DFT results

lutetium platinum silicide LuPt$_2$Si$_2$ (I4/mmm) | r²SCAN | total magnetic moment per atom: 0.0 Bohr magnetons per atom
sulvanite-type Cu3TaSe4 (P-43m) | r²SCAN (remark: without LO-TO splitting) | ω$_{max}$(Γ): 280 cm^-1
Rb2PtTe2 (Immm) | HSE06 | theoretical band gap: 1.7 eV
RbLiP (I4/mmm) | HSE06 | theoretical band gap: 0.4 eV
calcium platinum silicide CaPt$_3$Si$_2$ (P6/mmm) | r²SCAN | lowest optical phonon frequency: -54 cm^-1 | maximum zone-center phonon frequency without the nonanalytic correction: 395 cm^-1
LiTiGeBO$_6$ (P1) | r²SCAN | formation energy: -2.5 eV per atom
MoO3·H2O (P21) | r2SCAN+rVV10 | phonon frequency with the largest IR intensity: 614 cm^-1 | I$_{IR}$ of the most intense line: 2440 km/mol per formula unit | volume-normalised total infrared band strength: 143.32 km/mol per Å³ | maximum zone-center phonon frequency without the nonanalytic correction: 3683 cm^-1
PbSb2O6-type CaSb$_2$O$_6$ (P$\bar{3}$1m) | r2SCAN+rVV10 | electron density-of-states effective mass: 0.41 m₀ | smallest principal value of the conduction-band effective mass tensor: 0.37 m₀ | heaviest principal electron mass: 0.54 m₀ | CB to CB+1 separation ΔE at the CBM k-point: 3.05 eV | density of states effective mass of holes m$_{dh}$: 7.42 m₀ | smallest principal effective mass of holes: 2.32 m₀
LiBaIrH6 (F-43m) | r²SCAN | formation energy: -0.6 eV per atom
HgAsO$_3$ (P6$_3$/mcm) | r2SCAN+rVV10 | total magnetic moment per atom: 0.0 Bohr magnetons per atom
potassium radium lanthanum oxide KRa$_2$LaO$_4$ (Cmmm) | r²SCAN | mass density: 6.77 g/cm3 | energy relative to competing phases: 19 meV/atom | energy of cohesion: 5.06 eV per atom
K$_5$Ti$_3$O$_6$F$_5$ (P2$_1$) | r²SCAN | optical dielectric constant: 3.32